Within rev-vdW-DF2, AlCl3 at Al-terminated TiAl(110) (γ phase) precovered by 6.6 I per nm² (slab area 1.37 × 10⁻¹⁴ cm² per cell) (remark: the surface itself rearranges; may include a further rebuilding of the surface) is found to have a length of the longest Al-Cl bond within the adsorbed species of 2.13 Å.
Within rev-vdW-DF2, AlCl3 on Al-terminated Al3Ti(110) with 8.6 Br atoms per nm² preadsorbed (slab area 1.4 × 10⁻¹⁴ cm² per cell) (remark: the surface itself rearranges; the layer has a lower arrangement that the search missed; may include a further rebuilding of the surface) is found to have a length of the longest Al-Cl bond within the adsorbed species of 2.13 Å.